* 1T-PtSe2 monolayer, free-standing, with adjacent upper-face and lower-face Se vacancies at minimum separation and one K atom, where the adatom comes to rest: r2SCAN+rVV10 q_Bader(K) 0.87 e, Hirshfeld magnetic moment of K 0.01 Bohr magnetons, net magnetic moment (spin) 1 Bohr magnetons, nearest-neighbor K–Pt distance 3.42 Å
* K atom dissolved interstitially in amorphous SiBCN with 8% H content, charge +1 e, most stable site in each amorphous cell, cell-averaged: DFT (r2SCAN) (remark: the glass is a bond-switching model; the guest binds to a flaw of the glass in some cells) q_Bader(K) 0.89 e, net magnetic moment (spin) 0 Bohr magnetons
* one K atom on free-standing monolayer 1T-HfSe2 with one Se vacancy in the upper face, where it lands from above: r2SCAN+rVV10 q_Bader(K) 0.87 e, Hirshfeld magnetic moment of K 0.09 Bohr magnetons, net magnetic moment (spin) 1 Bohr magnetons, nearest-neighbor K–Hf distance 4.04 Å
* K single atom on pristine GaS monolayer, free-standing, where the adatom comes to rest: r2SCAN+rVV10 q_Bader(K) 0.90 e, nearest-neighbor K–S distance 3.12 Å
* α-quartz SiO2, Mg(Si)-K(i) associate, charge -1, atom: K with 9 O at 2.40 to 3.01 Å, 1 Mg at 2.80 Å and 2 Si at 3.04 to 3.08 Å, part of the defect: DFT (r2SCAN) net Bader charge on K in the ground state 0.82 e
* single K atom on S-deficient freestanding monolayer 1T-HfS2, one S atom removed from the top surface, adsorbed state for incidence from below: r2SCAN+rVV10 q_Bader(K) 0.90 e, Hirshfeld magnetic moment of K 0.00 Bohr magnetons, net magnetic moment (spin) 1 Bohr magnetons, nearest-neighbor K–S distance 3.09 Å
* one K atom on free-standing pristine monolayer 1T-ZrS2, where it lands: r2SCAN+rVV10 q_Bader(K) 0.90 e, nearest-neighbor K–S distance 3.08 Å
* single K atom on freestanding GaSe monolayer with one Se vacancy in the top Se layer, relaxed adsorption geometry, approach from above: r2SCAN+rVV10 q_Bader(K) 0.88 e, Hirshfeld magnetic moment of K 0.01 Bohr magnetons, net magnetic moment (spin) 1 Bohr magnetons, nearest-neighbor K–Se distance 3.35 Å, nearest-neighbor K–Ga distance 3.54 Å
* potassium interstitial in amorphous MgSiO3, +1 charge state, average over supercells: DFT (r2SCAN) (remark: a learned potential made the glass) Bader net charge qB of K at the initial site of the migration path 0.86 e, M_tot at the migration IS 0 Bohr magnetons, nearest-neighbor distance of K in the initial state of migration 2.54 Å, deformation energy of the glass, initial site of the hop 0.32 eV
* one K atom on free-standing monolayer h-BN with a six-atom hole (one ring), where the adatom comes to rest: r2SCAN+rVV10 q_Bader(K) 0.83 e, Hirshfeld magnetic moment of K 0.10 Bohr magnetons, net magnetic moment (spin) 1 Bohr magnetons, nearest-neighbor K–N distance 2.80 Å, nearest-neighbor K–B distance 2.89 Å